When Ba16GdSc14AlO40 in Pm is calculated with r2SCAN (remark: the magnetic order is undecided), the maximum local magnetic moment is 6.78 μ_B, the magnetic polarization J is 0.07 T and the ferromagnetic stabilization energy relative to the lowest competing magnetic order is 0.0 meV per magnetic atom.
We ran HSE06 on BiGaB2O6 in C2 and found that its calculated minimum direct band gap is 5.94 eV.
When NiLa4O8 in Cmmm is calculated with r²SCAN+U, the calculated Eg after Li filling is 2.13 eV.
When Zn4AgS4Cl in P213 is calculated with r²SCAN+rVV10, the theoretical density is 4.44 g/cc, the energy above the lowest-energy combination of other phases is 67 meV/atom and the E_coh is 3.20 eV per atom.
We ran r2SCAN on SnYNa in P-62m and found that its theoretical density is 4.68 g/cc, its energy above the lowest-energy combination of other phases is 105 meV/atom, its E_coh is 3.32 eV per atom and its density of states at the Fermi energy is 0.13 per eV per atom.
When the (111) face of Al7Pt3 in Im-3m is calculated with r2SCAN, the surface energy σ is 1.3 J/m2.
When Ta6InCs5F36 in P1 is calculated with r2SCAN, the theoretical density is 4.93 g/cc, the energy above the lowest-energy combination of other phases is 1 meV/atom and the E_coh is 5.24 eV per atom.
We ran r²SCAN+rVV10 on Al3LiP2Te2 in P-4m2 (face: (0 0 1)) (remark: with most of the surface rearranged) and found that its mean surface energy of the equilibrium morphology is 0.65 J/m2, its area fraction of the dominant facet family in the Wulff shape is 45 %, its equilibrium crystal shape (ECS) flatness is 2.06, its degree of elongation of the equilibrium particle shape is 1, its sphericity of the equilibrium crystal shape is 0.86 and its E_form (5 nm NP) is -0.595 eV per atom.
When Ta16CsC8P4Se8 in P-6m2 is calculated with r2SCAN, the bulk modulus B0 is 61 GPa.
When CrAlS3 in P3m1 is calculated with r²SCAN+rVV10, the formation energy per atom is -1.1 eV per atom.
We ran r2SCAN on the (011) surface of Ir2Si in Pnma and found that its surface energy σ is 2.3 J/m2.
When the (010) face of CdMg3Se4 in Pmn21 (against: water) is calculated with HSE06, as a correction to r²SCAN+rVV10 (remark: about 0.4 eV less on a face of like energy), the HSE06 ionisation potential (IP) is 6.86 eV and the HSE06 electron affinity is 3.60 eV.
When Bi2NiSr5 in Pbam is calculated with r²SCAN+rVV10, the bulk modulus B0 is 30 GPa.
When Hf3TiTa4Si9P3S4 in P4mm is calculated with r2SCAN, the modulus of rigidity (G) is 96 GPa and the elastic modulus is 239 GPa.
We ran HSE06 on calcium silicon nitride in Pca21 and found that its calculated Eg is 4.1 eV. As measured, CaSiN2 (orthorhombic, Pbca) has an optical gap of 4.16 eV (approximate value, diffuse reflection spectrum).
When the (010) face of Cu11NiGe4 in P21/m is calculated with r2SCAN (remark: on (010), next to Ni), the r2SCAN E_act for H2_ads dissociation is 0.12 eV and the ETS for H2 dissociation in r2SCAN is -0.09 eV.
When zinc-blende ZnS in F-43m is calculated with the study of doping limits (r²SCAN, against HSE06's band edges), the VBM-referenced Fermi energy at the hole-doping limit is -0.36 eV and the n-type doping limit below the CBM is 0.12 eV.
When the (10-14) face of ThScN2 in R-3m is calculated with r2SCAN, the surface energy σ is 1.0 J/m2.
When Al5Ru4Ti in Cmmm is calculated with r2SCAN, the modulus of rigidity (G) is 118 GPa and the elastic modulus is 295 GPa.
When Ag2PdSe in Cmcm is calculated with r²SCAN+rVV10, the theoretical density is 9.21 g/cc, the energy above the lowest-energy combination of other phases is 43 meV/atom, the E_coh is 3.53 eV per atom and the density of states at the Fermi energy is 0.12 per eV per atom.
When WLu3Tl3O12 in R3 is calculated with r2SCAN, the theoretical density is 9.93 g/cc, the energy above the lowest-energy combination of other phases is 14 meV/atom and the E_coh is 5.55 eV per atom.
We ran r²SCAN+rVV10 on the (0001) face of ScSBr in R3m and found that its surface energy σ is 0.1 J/m2.
When Hf24Ti7OsO64 in Cm is calculated with r2SCAN, the theoretical density is 9.21 g/cc, the energy above the lowest-energy combination of other phases is 46 meV/atom and the E_coh is 7.48 eV per atom.
We ran r2SCAN on BiPt2Y3Pr2 in I-42m and found that its modulus of rigidity (G) is 20 GPa and its elastic modulus is 55 GPa.